DFT results

WSi2 (I4/mmm), C11b-type, sheared along [110] on the (001) plane, remaining stresses relaxed to zero by r2SCAN → τ_true(γ = 1.4%) 3.09 GPa, τ_true(γ = 3.5%) 7.71 GPa, τ_true(γ = 7%) 15.2 GPa, τ_true(γ = 10.5%) 22.0 GPa, τ_true(γ = 14%) 28.0 GPa, τ_true(γ = 17.5%) 33.1 GPa
Ta (Im-3m), (110)[1-10] shear loading, all other σij = 0 by RPBE → τ_true(γ = 1.4%) 0.64 GPa, τ_true(γ = 3.5%) 1.66 GPa, τ_true(γ = 7%) 3.29 GPa, τ_true(γ = 8.8%) 3.96 GPa, τ_true(γ = 10.5%) 4.36 GPa, τ_true(γ = 12.2%) 4.22 GPa
GaAs (F-43m), under a constant hydrostatic tension of 2 GPa, in shear on (111) along [11-2], other stresses relaxed, stress and strain counted from the hydrostatic state by r2SCAN → τ_true(γ = 1.4%) 0.53 GPa, τ_true(γ = 3.5%) 1.28 GPa, τ_true(γ = 7%) 2.41 GPa, τ_true(γ = 10.5%) 3.39 GPa, τ_true(γ = 14%) 4.21 GPa, τ_true(γ = 17.5%) 4.91 GPa
AlN (P63mc), ordered alloy with gallium at a site fraction x = 1/6 on the aluminum sublattice, B4 parent lattice, cell formula Al5GaN6, cell symmetry P31m, total charge 0, shear plane (10-10), shear direction [-12-10], all other stresses zero by r2SCAN → τ_true(γ = 21%) 20.0 GPa, τ_true(γ = 24.5%) 20.3 GPa, τ_true(γ = 26.2%) 20.1 GPa, τ_true(γ = 28%) 19.4 GPa
Si (Fd-3m), ordered alloy with Bi on 1 of 16 Si sites, neutral Si15Bi cell of symmetry F-43m, in shear on (111) along [11-2], other stresses relaxed by r2SCAN → τ_true(γ = 42%) 7.65 GPa, τ_true(γ = 44%) 7.75 GPa, τ_true(γ = 45.5%) 7.71 GPa, τ_true(γ = 46.4%) 7.60 GPa, τ_true(γ = 47.2%) 7.35 GPa, τ_true(γ = 49%) 6.97 GPa
InP (F-43m), ordered alloy with C on 1 of 8 In sites, neutral In7CP8 cell of symmetry F-43m, in shear on (111) along [11-2], other stresses relaxed by PBEsol → τ_true(γ = 17.5%) 1.88 GPa, τ_true(γ = 17.9%) 1.87 GPa, τ_true(γ = 18.4%) 1.77 GPa, τ_true(γ = 19.2%) 1.16 GPa, τ_true(γ = 21%) 1.03 GPa
GaN (P63mc), wurtzite-type, sheared along [2-1-10] on (0001) with the remaining stresses relaxed to zero by PBEsol → τ_true(γ = 1.4%) 1.28 GPa, τ_true(γ = 3.5%) 3.18 GPa, τ_true(γ = 7%) 6.24 GPa, τ_true(γ = 10.5%) 9.12 GPa, τ_true(γ = 14%) 11.7 GPa, τ_true(γ = 17.5%) 14.0 GPa
Ge (Fd-3m), (111)[11-2] shear loading, all other σij = 0 by r2SCAN → τ_true(γ = 21%) 5.97 GPa, τ_true(γ = 24.5%) 6.16 GPa, τ_true(γ = 28%) 6.21 GPa, τ_true(γ = 31.5%) 6.26 GPa, τ_true(γ = 35%) 6.19 GPa, τ_true(γ = 38.5%) 6.00 GPa
TaN (Fm-3m), (111)[11-2] shear loading, all other σij = 0 by PBEsol (remark: in r2SCAN the structure is unstable, or nearly so, even before it's strained) → τ_true(γ = 1.4%) 1.76 GPa, τ_true(γ = 3.5%) 4.56 GPa, τ_true(γ = 7%) 8.43 GPa, τ_true(γ = 8.8%) 10.3 GPa, τ_true(γ = 9.6%) 10.7 GPa, τ_true(γ = 10.5%) 10.5 GPa